the reaction Mo(NH2)F* → Mo(HF)(NH)* on Mo/N-terminated β-Mo2N(001) / r2SCAN+rVV10//rev-vdW-DF2 (remark: this method puts whole depositions too far uphill) / reaction energy (each species adsorbed separately): 2.21 eV
Sn(NMe2)4 adsorbed on bare NiSi(010), in the setting Pnma, whose b is the shortest axis, non-dissociative adsorption, θ = 0.44 nm⁻² / rev-vdW-DF2 (remark: the thin slab distorts; the surface is metastable, as it has a lower form; at best metastable, as a reacted form is lower in r2SCAN+rVV10) / shortest bond from adsorbate N to surface Ni: 2.02 Å
β-SiC, carbon–silicon divacancy, 3C polytype, charge 0, spin 1, about C3v symmetry, nucleus: C with 3 Si at 1.83 Å, with the most spin, mean of 3 alike / r2SCAN on HSE06 geometries (remark: in a test radical the isotropic part was over 25% off the all-electron value) / isotropic ¹³C hyperfine coupling a: 86.2 MHz / axial ¹³C hyperfine coupling b (A∥ = a + 2b): 23.5 MHz
Cl-covered Al(111) at a coverage of 14.5 Cl atoms/nm², starting from the clean surface, 0.83 nm² surface cell / r2SCAN+rVV10 (remark: a rebuilt layer, which a real surface needn't reach; from a provisional projection) / mean Cl-Al ICOHP (added Cl bonded to 1 Al): -7.30 eV / mean Cl-Al bond order ICOBI (added Cl bonded to 1 Al): 0.92
amorphous HfO2 with 6.7 OH per nm², reaction BuNH2 → C4H10N* + H* (by N-H scission; BuNH2 = butylamine), 1.19 nm² cell, gas at 10 Pa / transition-state theory on r2SCAN+rVV10 (remark: this method missed its lab check on sticking probabilities; a lower path may exist; one patch of a glass that a learned potential made; with estimated vibrations) / log10 of the prefactor of the reaction from the adsorbed state in s⁻¹ (250 °C): 12.8 / log10 of the rate constant of the reaction from the adsorbed state in s⁻¹ (250 °C): 1.6
amorphous InGaZnO4, Ga atom (bonded to 4 O; 3.97 Å from the defect) at an O vacancy (charge +2; the missing O was bonded to 1 In, 1 Ga and 2 Zn; nearest metals Zn at 2.2 Å, Zn at 2.4 Å, In at 2.4 Å, Ga at 3.0 Å and In at 3.6 Å) / HSE06 on r2SCAN geometries (remark: such values missed their lab check; a learned potential made the glass; includes a lasting rearrangement of the glass; the sign means little, as η is near 1) / quadrupole coupling C_Q of ⁷¹Ga: -26.4 MHz
rocksalt TaC [Fm$\bar{3}$m], Cd incorporated on the Ta sublattice / GGA-PBEsol (remark: not checked against measurements) / relaxation volume: 4.2 Å³ / slope of the formation energy with tensile biaxial strain in the (001) plane: -149 meV/% / slope of the formation energy with tensile strain under uniaxial stress along [100]: -64 meV/%
an isolated pair of neutral Mo and In atoms, lowest electronic state found, head-on collision, by centre-of-mass energy / scalar-relativistic Hartree-Fock (remark: not checked against measurements) / distance of closest approach (at 1 eV): 2.425 Å / distance of closest approach (at 3 eV): 2.176 Å / distance of closest approach (at 10 eV): 1.851 Å / distance of closest approach (at 30 eV): 1.547 Å / distance of closest approach (at 100 eV): 1.216 Å / distance of closest approach (at 300 eV): 0.942 Å
Si(SiH$_{3}$)F$_{2}$-SiH$_{3}$ + CH3CO3H reaction (aqueous Si-Si oxidation, cluster model of Si), 3 extra explicit H2O, [etchant] = 1 M, multistep oxidation pathway / DLPNO-CCSD(T)/CBS//B3LYP-D4 plus ωB97M-V/SMD solvation (remark: this method missed its lab check) / Gibbs energy of the reactant complex relative to the separated reactants (25 °C): 28.9 kJ/mol / Gibbs energy of the first transition state relative to the separated reactants (Si-O forms and H transfer, 25 °C): 48.1 kJ/mol / Gibbs energy of the intermediate relative to the separated reactants (adduct, 25 °C): 37.2 kJ/mol / Gibbs energy of the second transition state relative to the separated reactants (Si-O forms, Si-Si breaks and O-O breaks, 25 °C): 60.0 kJ/mol / Gibbs energy of the product complex relative to the separated reactants (25 °C): -537.8 kJ/mol
a-Si$_{3}$N$_{4}$ surface bearing 4.3 NH$_{2}$ groups and 4.3 NH groups per nm², reaction N-H* + Hf(OtBu)4 → N-Hf(OtBu)3* + tBuOH (Hf(OtBu)4 = tetrakis(tert-butoxo)hafnium) at a full inhibitor layer of butanal (bound by butanal → C4H8O*; 0.9 per nm²), 1.16 nm² supercell / rev-vdW-DF2//r2SCAN+rVV10 (remark: not checked against measurements; an unconfirmed saddle; its edge-sharing tetrahedra may be unusually reactive; one patch of a glass that a learned potential made; the slab has a lower form) / transition-state energy (relative to the separated reactants): -0.43 eV / shift of the transition-state energy by the inhibitor (inhibited less uninhibited surface, each at its best site): 0.21 eV
non-crystalline In-Zn oxide of metal composition In:Zn = 1:1, O atom (bonded to 4 In; 3.48 Å from the defect) at an O vacancy (charge +2; the missing O was bonded to 3 In and 1 Zn; nearest metals In at 2.1 Å, Zn at 2.5 Å, In at 2.6 Å, In at 2.6 Å and In at 3.5 Å) / HSE06 on r2SCAN geometries (remark: such values missed their lab check; a learned potential made the glass; includes a lasting rearrangement of the glass) / quadrupole coupling C_Q of ¹⁷O: 2.01 MHz
O interstitial at the asymmetric Σ33 ($\bar{2}$ $\bar{1}$3 5)/($\bar{3}$ $\bar{3}$ 2) grain boundary in bcc Mo (misorientation angle 33.6°), 90 sites prescreened with a machine-learned potential, this one at rank 86 from the most stable, 0.72 solute atoms per square nanometre / GGA-PBEsol (remark: not checked against measurements) / segregation energy from its most stable site in bulk Mo (negative if bound): -0.54 eV
gas-phase reaction SiH3(NSi2H6) → SiH2 + disilazane, NSi2H6: disilylamido / ωB97M(2)//PBE0-D3(BJ) (remark: not checked against measurements) / reaction enthalpy at 298 K: 285.5 kJ/mol
amorphous SiO$_{2}$ with 4.1 Si-CH$_{3}$ groups/nm², Zr atom (in a molecule with no bond to the surface; bonded to 4 N) of intact adsorbed Zr(NMe2)4, adsorbate coverage of 0.69 per nm² / PBEsol ΔSCF on r2SCAN+rVV10 geometries (remark: its lab check passed, but had no case like this; one small patch, and a learned potential made the glass; its calibration, in a metal, may not carry over; less sure for a transition metal in a compound) / core-level Zr 3d5/2 binding energy (from the vacuum level of the adsorbate-free surface, calibrated to one measured line): 184.23 eV
the aqueous cleavage of the Si-N bond of Si(OH)3-NHSiH3 (a cluster model of silicon nitride) by NH2OH (by its O), 3 further explicit waters, etchant at 1 mol/L, associative path / LC-ωPBE-D3(BJ)/SMD//B3LYP-D4 (remark: this method missed its lab check; the change with temperature is unreliable; ωB97M-V's Si-N barriers are far below those from measured etch rates) / log10 of the Eyring rate per bond in s⁻¹ (80 °C, 1 mol/L of etchant): -0.5
aqueous cleavage of the Zn-O bond of Zn(OH)(H2O)2-OZn(OH)(H2O)2 (a cluster model of an oxide of In, Ga, Zn or Sn, such as IGZO or ITO) by F⁻, 3 additional explicit waters, etchant concentration 1 mol/L, via initial coordination of the entering group to the metal / r2SCAN-D4/SMD//B3LYP-D4 (remark: this method missed its lab check; the change with temperature is unreliable; the metal has fewer neighbors than in many solids, so may react far more easily than its film; the metal may hold too few waters; ωB97M-V's barriers on metals are below measured ones; forms with a further bridge, which can be much lower, were left out) / log10 of the Eyring rate per bond in s⁻¹ (80 °C, 1 mol/L of etchant): 8.6